DFT results

B1 KCl by LDA => unit-cell edge length a 6.076 Å; vs experiment: a = 6.29 Å (300 K)
rock-salt MgO by GGA-PBEsol => longitudinal sound speed c_l 9.53 km s⁻¹, shear-wave speed 5.92 km s⁻¹, Debye temp. 920 K; vs experiment: longitudinal speed of sound 9.68 km/s (periclase), transverse speed of sound 6.05 km/s (rock salt, polycrystal), Debye temperature 942 K (298 K, from elastic constants, sound velocities)
C15 GdFe2 (Fd-3m, no. 227) by vdW-DF3-opt2 => local spin moment on Gd 7.24 μ_B, local spin moment on Fe 1.86 μ_B
LaPd2As2 (I4/mmm, no. 139) by r²SCAN => mean atomic volume 19.6 Å³/atom